TaRh (P4/mmm)
functional: GGA-PBEsol
remark: without LO-TO splitting
highest zone-center phonon frequency: 201 cm⁻¹